α-Al2O3 in R-3c, Si on Al's site next to a vacancy of Al, charge -1, spin 1/2, about C1 symmetry, nucleus: Al with 6 O at 1.84 to 1.99 Å, 1.99 Å from the atom with the most spin by PBEsol on HSE06 geometries => aluminum-27 nuclear quadrupole coupling eQV_zz/h 3.37 MHz, local spin population from Voronoi analysis -0.004 electrons
w-aluminum nitride, vacant Al site paired with a vacant N site, charge +1, spin 1/2, about C1 symmetry, nucleus: Al with 4 N at 1.87 to 1.90 Å, 1.87 Å from the atom with the most spin by HSE => aluminum-27 nuclear quadrupole coupling eQV_zz/h 3.88 MHz, η<sub>Q</sub> 0.65, local spin population from Voronoi analysis -0.001 electrons, s-orbital spin population in the atom's PAW sphere -0.003 electrons, integrated p spin density inside the atomic PAW sphere -0.005 electrons, d-orbital spin population in the atom's PAW sphere 0.004 electrons